{"formula": "Li4BaCu3F12", "sg": "Im-3", "xc": "r²SCAN", "ratio of bulk to shear moduli (K/G)": 1.71, "longitudinal speed of sound [km/s]": 5.23, "speed of sound (transverse waves) [km/s]": 3.00, "vm [km/s]": 3.33, "ΘD [K]": 451, "minimum lattice thermal conductivity κ_min [W m⁻¹ K⁻¹]": 1.3}
{"formula": "SrMgCu", "sg": "C2/m", "xc": "r²SCAN", "remark": "metallic, and in good metals electrons carry most of the heat", "ratio of bulk to shear moduli (K/G)": 2.52, "longitudinal speed of sound [km/s]": 3.59, "speed of sound (transverse waves) [km/s]": 1.83, "vm [km/s]": 2.05, "ΘD [K]": 203, "minimum lattice thermal conductivity κ_min [W m⁻¹ K⁻¹]": 0.45}
{"formula": "RhIr3Si4", "sg": "Pm", "xc": "r²SCAN", "remark": "metallic, and in good metals electrons carry most of the heat", "ratio of bulk to shear moduli (K/G)": 2.08, "longitudinal speed of sound [km/s]": 5.66, "speed of sound (transverse waves) [km/s]": 3.06, "vm [km/s]": 3.42, "ΘD [K]": 423, "minimum lattice thermal conductivity κ_min [W m⁻¹ K⁻¹]": 1.1}
{"formula": "RuTeSe", "sg": "P213", "xc": "r²SCAN", "ratio of bulk to shear moduli (K/G)": 1.45, "longitudinal speed of sound [km/s]": 5.43, "speed of sound (transverse waves) [km/s]": 3.26, "vm [km/s]": 3.61, "ΘD [K]": 396, "minimum lattice thermal conductivity κ_min [W m⁻¹ K⁻¹]": 0.90}
{"formula": "Cu3VTe2Se2", "sg": "Cmm2", "xc": "r²SCAN", "ratio of bulk to shear moduli (K/G)": 1.66, "longitudinal speed of sound [km/s]": 3.42, "speed of sound (transverse waves) [km/s]": 1.98, "vm [km/s]": 2.20, "ΘD [K]": 227, "minimum lattice thermal conductivity κ_min [W m⁻¹ K⁻¹]": 0.50}
{"formula": "BaSn2O3", "sg": "Cmcm", "xc": "r²SCAN", "ratio of bulk to shear moduli (K/G)": 2.27, "longitudinal speed of sound [km/s]": 3.57, "speed of sound (transverse waves) [km/s]": 1.88, "vm [km/s]": 2.10, "ΘD [K]": 228, "minimum lattice thermal conductivity κ_min [W m⁻¹ K⁻¹]": 0.54}
{"formula": "LaSeS", "sg": "P2_1/c", "xc": "r²SCAN", "ratio of bulk to shear moduli (K/G)": 1.75, "longitudinal speed of sound [km/s]": 4.69, "speed of sound (transverse waves) [km/s]": 2.67, "vm [km/s]": 2.97, "ΘD [K]": 304, "minimum lattice thermal conductivity κ_min [W m⁻¹ K⁻¹]": 0.66}
{"formula": "LaPtCrO6", "sg": "P-31c", "xc": "r²SCAN", "ratio of bulk to shear moduli (K/G)": 3.22, "longitudinal speed of sound [km/s]": 5.57, "speed of sound (transverse waves) [km/s]": 2.61, "vm [km/s]": 2.94, "ΘD [K]": 373, "minimum lattice thermal conductivity κ_min [W m⁻¹ K⁻¹]": 1.1}